- In2Ga2N3Sb in Amm2: DFT (r2SCAN) crystal density 6.329 g/cm^3, avg. NN distance r<sub>NN</sub> 2.115 Å, cell parameter a 3.342 Å, length of lattice vector b 7.730 Å, c-axis length 10.82 Å, mean N-site bond distance (CN = 4) 2.159 Å
- hexagonal ordered BaGe<sub>1.5</sub>Si<sub>0.5</sub> in P-6m2, No. 187: DFT (r2SCAN) crystal density 5.208 g/cm^3, avg. NN distance r<sub>NN</sub> 2.875 Å, cell parameter a 4.411 Å, c-axis length 9.849 Å, mean Ge-site bond distance (CN = 3) 2.547 Å